TiSO$_5$ (Pnma), +3% shear strain between [100] and [001]; GGA-PBE; calculated E$_g$^dir: 2.179 eV
yttrium orthoscandate (Pm$\bar{3}$m); GW (G₀W₀@LDA); calculated E$_g$^dir: 3.993 eV